compound & symmetry & system & method & remark & result \\
\hline
α-quartz GeO2 & P3121 & Ti on Ge's site, net spin 1 μB at charge +1 and 0 μB at charge 0 & HSE06 hybrid DFT & the same atoms are lower as another defect & generalized coordinate change ΔQ, charge states +1/0 2.54 amu^½ Å; max. atomic displacement, +1/0 0.18 Å \\
Ge & Fd-3m & interstitial B at the 30° Shockley partial, Burgers vector 1/6⟨112⟩, line along ⟨110⟩, glide plane (111), core structure: glide set, with its core atoms paired along the line, one defect per 16.1 Å of line & r2SCAN meta-GGA & not checked against measurements & charge transition level ε(+1/-1) in the bulk, relative to the VBM 0.32 eV \\
zinc sulfide (ZnS) & F-43m & N_S at the S core of the 30° Shockley partial dislocation, Burgers vector 1/6⟨112⟩, line along ⟨110⟩, glide plane (111), core structure: glide set, unreconstructed, one defect per 15.2 Å of line & HSE06 on r2SCAN geometries & not checked against measurements & lowest-formation-energy charge state in the dislocation core, E_F at midgap 1 e; lowest-formation-energy charge state in the bulk crystal, E_F at midgap -1 e; charge transition level ε(0/-1) in the bulk, relative to the VBM 0.15 eV \\
*SiBrCl → *SiBr + *Cl on Mo5Si3(110) (Si-terminated) & - & - & r2SCAN+rVV10//rev-vdW-DF2 & not checked against measurements & reaction energy relative to isolated adsorbed species, without coadsorbate interactions -0.38 eV \\